formula & symmetry & system & method & remark & result & expt. \\
\hline
1T-Se$_2$Ti & - & 2D sheet, thickness of 3 layers & r²SCAN & - & work function 5.5 eV & - \\
PaSO & F-43m & As substituting for S, 1 in 8 & GGA-PBEsol & - & substitution energy 2.2 eV & - \\
In4Sb3As & P-43m & neutral As-on-Sb antisite, 32-atom cell, from the pure elements & r²SCAN & doubtful: it includes the strain energy of another functional's geometry & formation energy -0.1 eV & - \\
cubic Tl & Im$\bar{3}$m & - & r2SCAN+D3(BJ) & doubtful & density of states within about 0.4 eV of the Fermi level 0.515 states/eV per atom & - \\
rhombohedral ordered PbS$_{0.25}$Se$_{0.25}$Te$_{0.5}$ & R3m & S-site Cl, 1-in-4 replacement & DFT-LDA & - & lattice constant a 4.398 Å; lattice constant c 42.32 Å; mean distance from the doped site to its 6 nearest neighbours 3.081 Å; change in volume per atom 0.807 % & - \\
trigonal F$_6$K$_2$Ti & P$\bar{3}$ & neutral Ti self-interstitial, 27-atom simulation cell & GGA-PBE & - & largest shift of a host atom 0.202 Å & - \\
orthorhombic O$_3$S$_5$Ti$_3$Zr & Amm2 & - & GGA-PBE & - & formation energy -1.8 eV/atom & - \\
tetragonal ordered Mg$_{0.75}$Zn$_{0.25}$O(110) surface & P4/mmm & slab thickness = 6.3 Å & r²SCAN & - & computed smallest direct gap 3.593 eV & - \\
WMoSi4 & - & (010) film, about 8 Å thick ({001} on the underlying tetragonal axes) & r²SCAN & - & work function 4.5 eV & - \\
rhombohedral NbRe$_3$S$_4$Te$_4$ & R3m & neutral S-on-Re antisite, 24-atom simulation cell & GGA-PBEsol & - & mean outward shift of the defect site's first shell of neighbours -0.267 Å; largest shift of a host atom 0.312 Å & - \\
orthorhombic CoCuSi$_2$(010) surface & Pmn2$_1$ & slab thickness = 10.4 Å & GGA-PBEsol & doubtful: it includes the strain energy of another functional's geometry & surface energy 2.0 J/m2 & - \\
monoclinic ordered W$_{0.5}$Mo$_{0.5}$S$_{1.25}$Se$_{0.75}$ & Cm & Mo-site In (next to 5 S and 1 Se), 1-in-4 replacement & revTPSS & doubtful & net spin moment of the cell 0.004 μB; largest spin moment on one atom 0.002 μB & - \\
monoclinic Na$_3$O$_4$Sb & P2/c & - & GGA-PBEsol & - & mean distance from Na to its 2 nearest neighbours 2.300 Å & - \\
Cd2Zn3S5 & R3m & (11-20) surface, 5.9 Å film & PBE+D3(BJ) & - & ionization energy 6.1 eV & - \\
In3AsSb2 & P3m1 & Pb substituting for In (next to 3 As and 1 Sb), 16.7% Pb & GGA-PBEsol & - & density of states within about 0.4 eV of the Fermi level 0.168 states/eV per atom & - \\
tetragonal ordered Mg$_{0.5}$Zn$_{0.5}$O(110) surface & P4/mmm & slab thickness = 8.5 Å & GGA-PBEsol & - & computed band gap 1.3 eV & Mg0.5Zn0.5O (alloy): band gap = 4.5 eV (film, metastable solid solution) \\